We ran r2SCAN on ordered W₂.₅Mo₀.₅Ni (P4̄m2) and found that its formation energy is 0.15 eV/atom.

We ran SevenNet-0 (machine-learned potential) on SnV₂S₅Te (P3m1) (remark: doubtful: it includes the strain energy of another functional's geometry) and found that its formation energy is -0.49 eV/atom.

When Mg₂ZrPbO₆ (R3) (+1% biaxial strain parallel to (0001)) is calculated with PBEsol, the energy relative to the unstrained cell is 2.019 meV/atom and the mean in-plane stress, positive in tension is 2.980 GPa.

We ran LDA on nickeline (NiAs) (P63/mmc) (+2.25% biaxial strain in the (0001) plane, other dimensions held) and found that its calculated band gap is 0.00 eV. In experiments on unstrained NiAs (niccolite, P63/mmc), the band gap is 0 eV (metallic, no gap).

We ran PBEsol on AgCu3In3 (I4mm) and found that its formation energy is 0.08 eV/atom.

We ran PBEsol on CoCu₃Al₆ (P3m1) and found that its volume is 14.2 Å³/atom.

When Nb3MoSe2Te6 (P3m1) (-1% uniaxial strain along [1-100]) is calculated with LDA, the density of states within about 0.4 eV of the Fermi level is 0.680 states/eV per atom.

We ran PBEsol on CeLi₂In (P4/mmm) (+3% shear deformation between [001] and [100]) and found that its density of states within about 0.2 eV of the Fermi level is 1.511 states/eV per atom, its mean Fermi velocity is 2.071 10⁵ m/s, its energy relative to the unstrained cell is 1.867 meV/atom and its shear stress is 0.972 GPa.

We ran SevenNet-0 (machine-learned potential) on Lu₄SnSiS₂ (I4̄m2) and found that its shear modulus (Hill average) is 24.42 GPa, its Young's modulus (Hill average) is 66.79 GPa, its elastic constant C11 is 184.0 GPa, its elastic constant C12 is 32.10 GPa, its elastic constant C13 is 38.22 GPa and its elastic constant C33 is 172.3 GPa.

We ran PBEsol on In₂Al₄As₃P₃ (P3m1) and found that its electron effective mass is 0.34 m_e.

We ran PBEsol on PdNi₂Ag₂In (P3m1) and found that its formation energy is 0.01 eV/atom.

We ran PET-OMat-S (machine-learned potential) on MoIr₇ (P6̄m2) (remark: without LO-TO splitting) and found that its highest zone-center phonon is 204 cm-1.